PBE0-D3(BJ)/SMD//B3LYP-D4 predicts that the aqueous-phase oxidation of Ga(OH)2(H2O)-AsH2 (a model cluster for GaAs) with H2O2 at the Ga-As bond (6 additional H2O treated explicitly, etchant at 1 mol dm⁻³, oxidation in one elementary step as an alternative to the lowest route found) (remark: this method missed its lab check; a closed shell was kept, though an open one is lower; the metal has fewer neighbors than in many solids, so may react far more easily than its film; the metal may hold too few waters; ωB97M-V's barriers on metals are below measured ones) has a maximum Gibbs energy rise from the reactants or any minimum to a later transition state at 25 °C of 110.7 kJ/mol.
PBEsol on HSE06 geometries predicts that the Sc–P complex (Sc_Si–P_Si) in 4H-CSi (4H polytype, charge +1, spin 1/2, on the quasi-cubic site of Si and the quasi-cubic site of Si, about C1 symmetry, nucleus: Si with 4 C at 1.86 to 1.90 Å, 1.88 Å from the atom with the most spin) has a N↑ − N↓ in the atom's Voronoi cell of 0.009 electrons.
DFT (r2SCAN) predicts that Hf0.5Zr0.5O2 in space group Pca2₁ (No. 29) (lattice-matched to the polar phase's (101) plane under -2% biaxial strain, own minimum-energy orientation, cation disorder from a single Hf16Zr16O64 SQS) (remark: not checked against measurements) has a total energy relative to the ferroelectric orthorhombic (Pca2_1) film of 0.0 meV per formula unit.
HSE06 on r2SCAN geometries gives an O atom (neighbours In at 2.16 Å (which has 5 O), In at 2.30 Å (6 O), In at 2.30 Å (4 O), In at 2.40 Å (5 O), In at 2.48 Å (5 O); 2.68 Å from the defect) at an O vacancy holding one H (charge 0; as H on metal; the missing O was bonded to 2 In and 1 Ga; nearest metals Ga at 2.1 Å, In at 2.4 Å, In at 2.8 Å, In at 3.2 Å and In at 3.5 Å) in amorphous In-Ga-Zn oxide (In:Ga:Zn = 10:1:1) (remark: a learned potential made the glass; it may ionize in a larger cell; this form is never the stable one in HSE06) a local s spin magnetization inside the PAW sphere of 0.006 electrons and a p-electron spin moment of the atom within its PAW sphere of 0.042 electrons.
DFT (r2SCAN) gives diffusion of the pair of substitutional Zn and a vacancy on Ni sites along the Σ3 (111)[1-10] symmetric tilt grain boundary in CsCl-type NiAl (remark: not checked against measurements; a lower path may exist) a migration energy along [1-10] of 2.59 eV, a migration energy along [11-2] of 2.59 eV, a lowest activation energy for migration along the boundary minus that in the bulk of -0.23 eV and a migration barrier in the easiest direction minus the bulk's, plus the segregation energy of -0.95 eV.
DFT (r2SCAN) gives an O atom (neighbours Ga at 1.88 Å (which has 4 O), Ga at 1.91 Å (4 O), Zn at 1.91 Å (3 O); 2.35 Å from the defect) at an O vacancy (charge +2; the missing O was bonded to 1 Ga and 3 Zn; nearest metals Ga at 2.1 Å, Zn at 2.2 Å, Zn at 2.3 Å, Zn at 2.4 Å and Zn at 3.7 Å) in amorphous Ga-Zn oxide (Ga:Zn = 1:1) (remark: not checked against measurements; a learned potential made the glass; without the cell's charged background, about 0.2 eV higher per unit of positive charge; with the core hole its sign may differ) an initial-state O 1s binding energy relative to the average for oxygen in the defect-free film of 0.83 eV and an initial-state ΔBE(O 1s) vs. the same atom without the defect of 1.35 eV.
r2SCAN ΔSCF on r2SCAN+rVV10 geometries gives a Mo atom (in Cl3Mo; bonded to 3 Cl, and to 3 Ir of the surface) of the adsorbed product of the step MoCl4* → MoCl3* + Cl* (earlier: MoCl5 dissociates at its bond to Cl) on clean Ir(111) (adsorbed at an areal density of 0.98/nm²) (remark: its lab check passed, but had no case like this; its calibration, in a metal, may not carry over; the product may have lower forms; less sure for a transition metal in a compound) a Mo 3d5/2 binding energy (referenced to the Fermi level, calibrated to one measured line) of 228.68 eV.
r2SCAN+rVV10//rev-vdW-DF2 predicts that solid Mn(C13H23)2 (C13H23 has SMILES C=C(C=C([CH2-])C(C)(C)C)C(C)(C)C) (molecular crystal, space group C2/c, 4 formula units per primitive cell) (remark: the same calculation in rev-vdW-DF2 missed its lab check on differences between like compounds) has an electronic energy change on sublimation (no vibrational terms) of 145.3 kJ/mol and an enthalpy of sublimation at 298 K, estimated as the static sublimation energy minus 2RT of 140.4 kJ/mol.
HSE06-D3(BJ)//r2SCAN+rVV10 gives the etch step *GaF3 + *O + HF(g) + H2O(g) → *GaF3-F + *O-H + H2O(g) (HF splitting its H-F bond over GaF3 and O, with H2O as the proton's relay) on fluorinated (010) surface of β-Ga2O3, with terminal and bridging F at 2.9 and 8.7 nm⁻² respectively (A_cell = 1.37 nm²) (remark: not checked against measurements; the product is barely a minimum; the surface is metastable, as it has a lower form) a reaction energy ΔEr (free reactants to adsorbed products, desorption excluded) of -1.60 eV and an energy required to desorb the volatile reaction product of 0.80 eV.
r2SCAN+rVV10//rev-vdW-DF2 gives the reaction Ru(CH2CHCHCH2)(PhEt)* → Ru(cyclo[C(CH2CH2)CHCHCHCHCH])(CH2CHCHCH2)* + H* on Ru(10-15) precovered with 5.9 CO per nm² (1.69 nm² cell, PhEt: ethylbenzene) (remark: the same calculation in rev-vdW-DF2 missed its lab check on clean surfaces' barriers) a ΔETS relative to the clean surface (gas-phase reference for both) of 0.91 eV.
DFT (r2SCAN) predicts that Mg-doped BP (F-43m, 6.25% of B sites substituted, 2.7×10²¹ cm⁻³) (periodically repeated neutral dopants, lattice constants fixed at the undoped r2SCAN values, no SOC) (remark: not checked against measurements) has a doping shift ΔEv of the lowest-energy component of the split VB edge of -1.122 eV, a spectral weight carried by the lowest component of the split valence band maximum of 26 %, an energy shift upon doping of the second-lowest component of the split valence band maximum of 0.538 eV and a share of the valence-band-edge spectral weight in the second-lowest split level of 68 %.
DD-RSH-CAM gives Au on Zn's site in MgZnO2 (Pmc21) (an ordered alloy) a dNN(Au–O) at q = 0 of 2.07 Å, a Δr(Au) from the lattice site, q = 0 of 0.42 Å, a dNN(Au–O) at q = -1 of 2.07 Å and a Δr(Au) from the lattice site, q = -1 of 0.68 Å.
r2SCAN+rVV10 predicts that the reaction Sn-O + H2 → Sn-H + H-O of one molecule with one Sn-O bond in non-crystalline SnO2 (pre-reaction complex at one 2.05 Å bond chosen for its low TS energy, attacked Sn coordinated by 5 O, leaving O by 3 Sn at 102° and 131° to that bond) (remark: a learned potential made the glass; other bonds change too) has a Sn–O distance for the scissile bond (attacked to departing atom) of 2.05 Å, a distance from the molecule-derived attacking H to the attacked Sn site of 2.17 Å, a distance of the transferred hydrogen from the incoming molecule's attacking hydrogen of 0.78 Å and an interatomic distance between the departing O and the migrating H of 2.49 Å.
r2SCAN on HSE06 geometries predicts that the Nb–Al complex (Nb_Hf–Al_Hf) in monoclinic HfO2 (charge +1, spin 1/2, about C1 symmetry, nucleus: O with 1 Al at 1.84 Å and 2 Hf at 2.04 to 2.14 Å, 2.65 Å from the atom with the most spin) (remark: a lower, rearranged state exists; in a test radical the isotropic part was over 25% off the all-electron value) has a ¹⁷O isotropic hyperfine coupling constant of -12.4 MHz and a ¹⁷O anisotropic hfi parameter (A∥ − a)/2 of -11.2 MHz.
r2SCAN+rVV10 predicts that Be-Zr codoped zincblende GaN with 8.33% and 8.33% of the cations replaced, respectively (fully relaxed Ga40Be4Zr4N48 supercell, one special quasi-random structure) has a mean qB(Ga) of 1.64 e, a mean qB(Zr) of 2.28 e, a mean qB(Be) of 1.73 e and a mean qB(N) of -1.70 e.
rev-vdW-DF2 gives an ordered monolayer of the carboxylic acid C5H10O2 (R-COOH → RCOO* + H*, R = butyl, H* on a surface anion) on bare wurtzite ZnO(10-10) (4.47 molecules per nm², 3 per cell) (remark: not checked against measurements) an average reaction energy per adsorbate (uncoated surface and gas as reference, negative = favourable) of -2.21 eV and an areal reaction energy ΔE/A (uncoated surface and gas as reference, ΔE < 0 favorable) of -9.9 eV/nm².
r2SCAN on HSE06 geometries predicts that Sc on Mg's site next to a vacancy of O in MgO (Fm-3m) (charge 0, spin 1/2, about C2v symmetry, nucleus: Sc with 5 O at 2.13 to 2.25 Å, part of the defect and with the most spin) (remark: transition-metal guests' couplings missed their lab check; the orbital term is left out, and may be large) has a Fermi contact hyperfine coupling of ⁴⁵Sc of 11.3 MHz and a (A∥ − a_iso)/2 for the ⁴⁵Sc nucleus of -32.0 MHz.
rev-vdW-DF2 predicts that near-surface diffusion of F away from the bulk in Co/Si-terminated CoSi(100) (surface coverage of 5.1 F atoms per nm², 4 per supercell, most weakly adsorbed atom going from its most favorable site no deeper than 2.15 Å to its most favorable surface site, the rest left on the surface) (remark: not checked against measurements; the saddle leads to a state with another adatom moved) has an energy barrier for the entire pathway, neglecting zero-point vibrational energy of 0.06 eV, a ZPE(TS) − ZPE(IS) of -0.02 eV and a pre-exponential factor k0 of the rate coefficient at 300 °C of 5.9e+12 s⁻¹.
r2SCAN + Landauer transport gives Mo at the Σ3 (112)[1-10] symmetric tilt grain boundary in fcc Cu (substituting for Cu, 3.19 solute atoms per nm²) (remark: this method missed its lab check on pure metals' clean boundaries; what a magnetic solute adds depends strongly on the functional; the functionals differ on the solute's moment; may not be converged) a spin-resolved specific resistance (spin up) of 2.22 fΩ m² and a spin-down RA product of 2.01 fΩ m².
detailed balance with unit sticking on rev-vdW-DF2 gives CH3F adsorbed on the Si/Ti termination of Ti5Si3(0001) (remark: this method missed its lab check on binding energies; the program warned about an electronic state) a log10 k_des (s⁻¹) at 200 °C of 9.6, a log10 k_des (s⁻¹) at 300 °C of 10.5 and a log10 k_des (s⁻¹) at 400 °C of 11.0.
transition-state theory on rev-vdW-DF2//r2SCAN+rVV10 gives the reaction O-WCl4* + BEt3 → O-WEtCl3* + BEt2Cl (ligand swap with a co-reactant; following O-H* + WCl5 → O-WCl4* + HCl; the grafted W is bonded to one O and one OH of the surface) on alpha-cristobalite SiO2 (101) surface, single silanol coverage 4.9 /nm² (in-plane supercell area 1.63 nm²) (remark: not checked against measurements; the reference surface relaxed to a lower form) a log10 of the surface reaction rate constant in s⁻¹, starting from the adsorbed state, at 100 °C of -0.4, a log10 of the surface reaction rate constant in s⁻¹, starting from the adsorbed state, at 200 °C of 2.2, a log10 of the surface reaction rate constant in s⁻¹, starting from the adsorbed state, at 300 °C of 4.0 and a log10 of the surface reaction rate constant in s⁻¹, starting from the adsorbed state, at 400 °C of 5.2.
DD-PBE0 on HSE06 geometries predicts that the Ti–Sc complex (Ti_Hf–Sc_Hf) in HfO4Zr (Pc) (polar orthorhombic phase, Hf and Zr in alternate (001) planes, charge 0, spin 1/2, about C1 symmetry, nucleus: Sc with 7 O at 2.10 to 2.32 Å, part of the defect, 2.16 Å from the atom with the most spin) (remark: not checked against measurements; a lower, rearranged state exists; the sign means little, as η is near 1) has an e²qQ/h of ⁴⁵Sc of -9.34 MHz.
HSE06 on r2SCAN geometries predicts that Si3Ge (P-4m2) doped with thallium to 7.5×10²⁰ cm⁻³ (2.08% of the silicon sites) (ordered alloy, periodic neutral dopants, 2Si+2Ge neighbor site, undoped r2SCAN lattice parameters, site sym. mm2, w/o SOC) (remark: this method missed its lab check; another form is close in energy, and other methods may prefer it) has a computed change in Eg on adding as many holes to the undoped host in jellium of -0.022 eV, a Drude effective mass of the pure host with as many valence-band holes on a homogeneous negative background of 0.343 mₑ and an unscreened plasma energy of the undoped host at the same hole concentration with a jellium background of 1.74 eV.
HSE06 ΔSCF on r2SCAN+rVV10 geometries gives a C atom (in C4H12NSi; bonded to 2 H, N and C; one of 2 alike) of the adsorbed product of the step O-H* + SiH2(NEt2)2 → O-SiH2(NEt2)* + HNEt2 on chlorinated α-Al2O3(0001) slab with a terminal Cl density of 5.1 nm⁻² and a bridging OH density of 5.1 nm⁻² (adsorbed at an areal density of 0.73/nm²) (remark: its lab check passed, but had no case like this; the product may have lower forms) a C 1s core-level binding energy (CLBE, from the surface's pre-adsorption vacuum level, aligned to one measured peak) of 291.82 eV.